First-principles data

| crystal | space group | functional | saturation magnetisation μ_0M_s [T] | spin polarization at the Fermi level [%] |
|---|---|---|---|---|
| ordered ScIn0.25Ga0.75 | Pmm2, no. 25 | r2SCAN | 0.040 | 13 |